DFT results

Calculations on Ca3Rh3Si2 (Pnma) with r2SCAN meta-GGA yield a resistivity × MFP, worst axis of 48.1 ×10⁻¹⁶ Ω m².
Calculations on La2PtGe (P2_1/m) with r2SCAN meta-GGA yield a resistivity × MFP, worst axis of 99.0 ×10⁻¹⁶ Ω m².
Calculations on Pt4Sn (I4/m) with r2SCAN meta-GGA yield a resistivity × MFP, worst axis of 11.1 ×10⁻¹⁶ Ω m².
With r2SCAN meta-GGA, we obtain for ZrRuPtIn (I-4m2) a resistivity × MFP, worst axis of 97.9 ×10⁻¹⁶ Ω m².